{"formula": "NiAuSn6", "sg": "C2/m", "case": "(110) surface, 9.9 Å film", "xc": "optPBE-vdW", "electronic DOS in a window of about ±0.2 eV centered on the Fermi energy [states/eV per atom]": 0.509}
{"formula": "orthorhombic tin zinc oxide Sn3ZnO4", "sg": "No. 38", "case": "2D sheet, 1 monolayer", "xc": "r2SCAN+D3(BJ)", "remark": "doubtful", "VBM depth below vacuum [eV]": 5.2}
{"formula": "Rb4IrO4", "sg": "I4/m", "case": "(100) surface, 4.1 Å film", "xc": "r2SCAN+D3(BJ)-ATM", "remark": "not the ground state", "EA [eV]": 1.1}
{"formula": "Tl2InBiBr6", "sg": "R3", "xc": "DD-r2SCANH", "calculated max. energy gap near EF [eV]": 2.384, "calculated E_LUMO − E_HOMO [eV]": 2.384}
{"formula": "Ga2TeSe", "case": "neutral gallium on the tellurium site in a sheet, 32 atoms/cell", "xc": "r2SCAN", "remark": "doubtful", "VBM depth below vacuum [eV]": 5.0}
{"formula": "tetragonal Mg-In-Sn compound Mg7InSn2", "sg": "No. 139", "case": "neutral magnesium on the tin site, 30 atoms/cell", "xc": "MS0", "electronic DOS in a window of about ±0.4 eV centered on the Fermi energy [states/eV per atom]": 0.308}
{"formula": "tetragonal MgPd7As2Te2", "sg": "No. 139", "case": "germanium replacing arsenic, 1 out of 4", "xc": "PBEsol", "electronic DOS in a window of about ±0.4 eV centered on the Fermi energy [states/eV per atom]": 0.420}
{"formula": "Ti4PdCu", "sg": "P2/m", "xc": "PBEsol", "remark": "doubtful: it relaxed to a cell whose proportions differ from the given one's by over 8%", "volume [Å3/atom]": 15}
{"formula": "Ba-Au-Cu compound Ba2AuCu", "case": "thin (11-20)-oriented layer, around 9 angstroms thick, outermost gold swapped out for lithium", "xc": "N12-SX", "WF [eV]": 2.4}
{"formula": "tetragonal Pt3Al", "sg": "No. 127", "case": "vanadium replacing platinum (site 1 of 3), 1 out of 24", "xc": "r2SCAN", "remark": "doubtful: the cell's symmetry or starting geometry may have kept it from a lower structure", "electronic DOS in a window of about ±0.4 eV centered on the Fermi energy [states/eV per atom]": 0.522, "near-EF spin polarization [%]": 11.30, "cell spin magnetic moment [μB]": 0.996, "maximum local spin moment [μB]": 1.272}
{"formula": "(010)-oriented orthorhombic InGa2AsSb2 surface", "sg": "No. 44", "case": "12.9 Å thick film", "xc": "HSE06", "VBM depth below vacuum [eV]": 5.0}
{"formula": "(001)-oriented cubic chromium tin sulfide Cr4SnS8 surface", "sg": "No. 216", "case": "5.0 Å thick film", "xc": "PBEsol", "WF [eV]": 5.1}
{"formula": "orthorhombic SnGe6Se2S3Te2", "sg": "No. 44", "xc": "PBEsol", "formation energy [eV/atom]": -0.2}
{"formula": "(11-20)-oriented rhombohedral magnesium scandium sulfide MgScS2 surface", "sg": "No. 166", "case": "5.4 Å thick film", "xc": "r2SCAN", "surface energy γ [J/m^2]": 1.1}
{"formula": "monoclinic titanium vanadium tin sulfide Ti2VSn2S10", "sg": "No. 12", "case": "2D sheet, 1 monolayer", "xc": "r2SCAN+D3(BJ)", "magnetic moment per atom [μB per atom]": 0.1}
{"formula": "orthorhombic CsB3H8", "sg": "No. 63", "case": "neutral cesium monovacancy, 72-atom supercell, referenced to the pure elements", "xc": "SevenNet-l3i5 (machine-learned potential)", "formation enthalpy [eV]": 2.3}
{"formula": "Cs2Mn3Te4", "sg": "Ibam", "case": "Bi substituting for Te, 1 in 16", "xc": "PBE0", "remark": "not the ground state", "calculated E_LUMO − E_HOMO [eV]": 1.560, "cell spin magnetic moment [μB]": 59, "maximum local spin moment [μB]": 4.521}
{"formula": "rock salt InSe", "expt.": "InSe (rhombohedral, R3m): band gap = 1.32 eV (indirect)", "xc": "HSE12s", "calculated E_gap [eV]": 0.0}
{"formula": "monoclinic Y6SiS5", "sg": "No. 12", "case": "bismuth replacing yttrium (site 1 of 2), 1 out of 18", "xc": "r2SCAN", "lattice parameter along the a axis [angstrom]": 6.919, "length of lattice vector b [angstrom]": 12.01, "length of lattice vector c [angstrom]": 6.886, "mean dopant–neighbour distance over the 6 closest atoms [angstrom]": 3.124, "change in average atomic volume [%]": 2.759}
{"formula": "Hf2IrSi2", "sg": "Immm", "case": "(100) surface, 5.6 Å film", "xc": "HSE12+SOC", "remark": "doubtful: it includes the strain energy of another functional's geometry", "surface energy γ [J/m^2]": 2.7}
{"formula": "(010)-oriented monoclinic Pb3S2Se surface", "sg": "No. 11", "case": "9.0 Å thick film", "xc": "HSE06", "remark": "doubtful: the cells may differ in a second way, such as a distortion that only some of them made, so their differences needn't come from the stated change", "EA [eV]": 3.3}
{"formula": "(10-10)-oriented trigonal silver manganese selenide AgMnSe2 surface", "sg": "No. 164", "case": "6.5 Å thick film", "xc": "optB88-vdW", "calculated E_gap [eV]": 0.0}
{"formula": "tetragonal Ti-Co-Al compound Ti2Co3Al3", "sg": "No. 99", "xc": "HSE06", "electronic DOS in a window of about ±0.4 eV centered on the Fermi energy [states/eV per atom]": 0.396}
{"formula": "trigonal In5Ga3Se4S4", "sg": "No. 156", "case": "neutral indium monovacancy (site 1 of 5), 48 atoms/cell", "xc": "HSE06+D3(BJ)", "calculated max. energy gap near EF [eV]": 0.811}